First-principles data

[r2SCAN ΔSCF on r2SCAN+rVV10 geometries] RuAl(110) (clean surface), Cl atom (in Cl3MoO; bonded to Mo, and to Al and Ru of the surface) of reacted MoOCl4 (split into Cl3MoO (on Al and Ru) and Cl (on Al and Ru)), adsorbed at an areal density of 1.00/nm² (remark: not checked against measurements; other products may be lower): ΔBE(Cl 2p3/2) vs. Cl bonded to Mo in MoOCl₄(g) (adsorbate-free surface work function Φ added) = -2.51 eV, Cl 2p3/2 XPS shift due to initial-state effects, relative to Mo-bound Cl in MoOCl₄ vapor, after adding the work function of the surface without adsorbate = -0.10 eV, Cl 2p3/2 BE shift due to final-state effects, referenced to Cl bound to Mo in MoOCl₄ vapor (WF of the adsorbate-free surface added to the BE) = -2.41 eV